Simulation summary

isolated neutral In–Ir diatomic system, lowest electronic state found by scalar-relativistic r²SCAN → highest occupied molecular orbital energy at a separation of 0.4 Å -4.82 eV, highest occupied molecular orbital energy at a separation of 0.45 Å -5.49 eV, highest occupied molecular orbital energy at a separation of 0.5 Å -4.13 eV, highest occupied molecular orbital energy at a separation of 0.6 Å -6.31 eV, highest occupied molecular orbital energy at a separation of 0.7 Å -6.06 eV, highest occupied molecular orbital energy at a separation of 0.8 Å -6.18 eV